First-principles data

Crystal  Case  Theory  Remark  Shortest Ni-Ni bond length in the cluster [Å]  Distance to the nearest surface N atom [Å]  Overall charge state of the cluster from Bader charge analysis [e]  sum of the Hirshfeld spin moments of the cluster atoms [μ_B]  Metal–support adhesion energy of the whole cluster, with the free cluster held in its adsorbed shape (positive if bound) [eV]
Ni_2 cluster on β-Si3N4(10-10) with 4.5 NH2 and 4.5 NH groups per nm²  lowest flat-lying form  r2SCAN+rVV10  a lower flat form between the capping groups may have been missed  2.19  2.01  -0.07  1.9  2.47